wurtzite-stannite copper zinc silicon selenide, at a pressure of 2 GPa / DFT-PBEsol / median optical transition energy E_med: 4.388 eV
α-carbon monoxide, uniaxial ε_[001] = -3.6%, ε⊥ = 0 / rev-vdW-DF2 / median optical transition energy E_med: 10.06 eV / strain energy Es: 1.166 meV per atom / uniaxial stress (tension positive): -0.177 GPa
BeCu2GeS4 (space group C2) / DFT-HSE06 / median optical transition energy E_med: 7.058 eV
Zr₂Pd₂InP (space group I4̄2d, #122) / WC / median optical transition energy E_med: 2.370 eV
KBaP (space group F4̄3m, #216) / DFT-PBEsol / median optical transition energy E_med: 3.449 eV
Au2HgSiS3Se (space group Cm) / DFT-PBEsol / median optical transition energy E_med: 3.820 eV
CdTiSi₂O₇ (space group C2, #5), same cell size and shape as CdZrSi₂O₇ / v2-sregTM / median optical transition energy E_med: 7.170 eV
K₂CuAgHf₂S₆ (space group Amm2, #38) / DFT-PBEsol / median optical transition energy E_med: 4.631 eV
filled beta-cristobalite-type CsTaN2 (space group Fd-3m) / DFT-PBEsol / median optical transition energy E_med: 4.716 eV / arithmetic mean of the Voigt and Reuss shear moduli: 32.34 GPa / E_Hill: 88.29 GPa / c11: 136.5 GPa / c12: 95.51 GPa
ordered Ga₀.₄Al₀.₆P (space group Cm, #8), -0.75% axial strain in the [100] direction / N12 / median optical transition energy E_med: 4.785 eV
ScGa₂AlN₄ (space group Pmm2, #25) / HSE06+BSE / median optical transition energy E_med: 6.488 eV
ordered Mg₀.₈Hg₀.₂O (space group I4/m, #87) / DFT-PBEsol / median optical transition energy E_med: 7.074 eV
4H-zinc monosulfide, (112̄0)-plane biaxial strain: -0.5% / v2-sregTM / median optical transition energy E_med: 6.380 eV
HfSn₃O₈ (space group P422, #89) / MS-B86bl / median optical transition energy E_med: 8.155 eV
NaGaTe₂ (space group P4̄m2, #115), (001)-plane biaxial strain: +1% / DFT-r2SCAN / median optical transition energy E_med: 4.587 eV / strain energy Es: 1.042 meV per atom / direction-averaged in-plane stress σip (positive for tension): 0.532 GPa
Mg₆STe₅ (space group P3m1, #156) / DFT-r2SCAN / median optical transition energy E_med: 5.796 eV